## slab model of the tetragonal HfO$_{2}$ (001) surface (P42/nmc, free-standing, 2 cation layers), indices w.r.t. 3.6×3.6×5.2 Å cell, O swapped for 2 F on both sides, 2× per side per 25 Å²
r2SCAN on r2SCAN+rVV10 geometries results
remark: not checked against measurements; the film left that phase as it relaxed, and what it became depends on the search
excess energy per surface area (mean of both faces, relative to the crystal and free HF and H2O at 0 K): -1.564 J/m²
energy relative to the bulk monoclinic (P21/c) phase and free HF and H2O at 0 K: -1093.5 meV per cation
magnitude of the difference between its faces' vacuum levels: 0.00 eV

## a free-standing (001) film of 8 cation layers cut from polar orthorhombic (Pca21) Hf0.5Zr0.5O2, polar axis c, Hf and Zr in alternate planes, bare, faces named by its polarization as cut
one-shot HSE06 on r2SCAN+rVV10 orbitals and geometries results
remark: not checked against measurements; the film left that phase as it relaxed, and what it became depends on the search
excess energy per surface area (mean of both faces, relative to the crystal): 1.466 J/m²
energy relative to the bulk monoclinic (P21/c) phase: 369.2 meV per cation